Simulation summary

When Mg3NiO4 (Pm-3m) (temperature: 600) is calculated with Boltzmann equation in the hybrid HSE06 (remark: without scattering by spins), the average lattice thermal conductivity at 600 K from the Boltzmann transport equation (HSE06) is 16.69 W/m-K, the LTC in the most thermally resistive direction at 600 K from the phonon Boltzmann equation at the HSE06 level is 16.69 W/m-K and the ratio of maximum to minimum directional lattice thermal conductivity at 600 K from the Boltzmann transport equation with HSE06 is 1.00. We ran Boltzmann equation in the hybrid HSE06 on ZrTe4 (P4/mcc) (temperature: 600) (remark: without scattering by electrons; metallic, and in good metals electrons carry most of the heat; the lattice part leaves out scattering by electrons, so may be too high) and found that its average lattice thermal conductivity at 600 K from the Boltzmann transport equation (HSE06) is 2.25 W/m-K, its LTC in the most thermally resistive direction at 600 K from the phonon Boltzmann equation at the HSE06 level is 1.84 W/m-K and its ratio of maximum to minimum directional lattice thermal conductivity at 600 K from the Boltzmann transport equation with HSE06 is 1.66. We ran Boltzmann equation in the hybrid HSE06 on GaSiO3 (P-31m) (temperature: 600) and found that its average lattice thermal conductivity at 600 K from the Boltzmann transport equation (HSE06) is 17.47 W/m-K, its LTC in the most thermally resistive direction at 600 K from the phonon Boltzmann equation at the HSE06 level is 12.48 W/m-K, its ratio of maximum to minimum directional lattice thermal conductivity at 600 K from the Boltzmann transport equation with HSE06 is 1.60, its mode-averaged relative phonon linewidth ⟨Γ/ω⟩ (HSE06 + BTE, 600 K) is 1.74 % and its relative weight of the Wigner coherence term in κ_lat at 600 K (BTE with the HSE06 hybrid functional) is 3.50 %. When CaY2O4 (Fd-3m) (temperature: 600) is calculated with Boltzmann equation in the hybrid HSE06, the average lattice thermal conductivity at 600 K from the Boltzmann transport equation (HSE06) is 7.49 W/m-K, the LTC in the most thermally resistive direction at 600 K from the phonon Boltzmann equation at the HSE06 level is 7.49 W/m-K, the ratio of maximum to minimum directional lattice thermal conductivity at 600 K from the Boltzmann transport equation with HSE06 is 1.00, the mode-averaged relative phonon linewidth ⟨Γ/ω⟩ (HSE06 + BTE, 600 K) is 3.21 % and the relative weight of the Wigner coherence term in κ_lat at 600 K (BTE with the HSE06 hybrid functional) is 6.95 %.